{"compound": "V adatom on free-standing 1L 1H-WSe2 with a WSe6 nanopore (one W and all six Se bonded to it absent)", "method": "RPBE on r2SCAN+rVV10 geometries", "remark": "not checked against measurements; the empty opening is metastable; leaving the opening costs more", "penetration barrier through the sheet from the landing site [eV]": 0.63}
{"compound": "one Cs atom on a substrate-free GaSe single layer with an isolated Se vacancy in the uppermost Se plane", "method": "HSE06+rVV10 on r2SCAN+rVV10 geometries", "remark": "not checked against measurements; may not be converged", "Eb(top→bottom) through the sheet, referenced to the landing site [eV]": 4.88, "out-of-plane diffusion barrier across the sheet from the bottom side, from the landing site [eV]": 4.79}
{"compound": "one Pb atom on free-standing monolayer 1H-MoS2 with two neighbouring empty S columns", "method": "HSE06+rVV10 on r2SCAN+rVV10 geometries", "remark": "not checked against measurements", "penetration barrier through the sheet from the landing site [eV]": 2.69}
{"compound": "Re single atom + 2 V_S2 (adjacent columns) in free-standing 1H-WS2 monolayer", "method": "RPBE on r2SCAN+rVV10 geometries", "remark": "not checked against measurements; a trap on the path costs more to leave; leaving the opening costs more", "penetration barrier through the sheet from the landing site [eV]": 1.63}
{"compound": "one Cd atom on free-standing monolayer 1T-HfS2 with one S vacancy in the upper face", "method": "r2SCAN+rVV10", "remark": "not checked against measurements", "Eb(top→bottom) through the sheet, referenced to the landing site [eV]": 3.59, "out-of-plane diffusion barrier across the sheet from the bottom side, from the landing site [eV]": 2.56}
{"compound": "one Bi atom on substrate-free monolayer 1H-WS2 with an isolated O_S point defect in the top S sublayer", "method": "RPBE on r2SCAN+rVV10 geometries", "remark": "not checked against measurements; assumes that the spin changes freely", "Eb(top→bottom) through the sheet, referenced to the landing site [eV]": 9.20, "out-of-plane diffusion barrier across the sheet from the bottom side, from the landing site [eV]": 9.23}
{"compound": "one Cs atom on substrate-free monolayer 1H-WS2 with an isolated O_S point defect in the top S sublayer", "method": "RPBE on r2SCAN+rVV10 geometries", "remark": "not checked against measurements", "Eb(top→bottom) through the sheet, referenced to the landing site [eV]": 14.87, "out-of-plane diffusion barrier across the sheet from the bottom side, from the landing site [eV]": 14.52}
{"compound": "one Br atom on suspended monolayer hexagonal BN with a tetravacancy of one N and its three bonded neighbours", "method": "r2SCAN+rVV10", "remark": "r2SCAN+rVV10 missed the one such barrier measured; bonds of the sheet break open; the top is no saddle, but the path's highest minimum; a trap on the path costs more to leave; only between two bound sites, not for getting free; leaving the opening costs more", "penetration barrier through the sheet from the landing site [eV]": 0.00}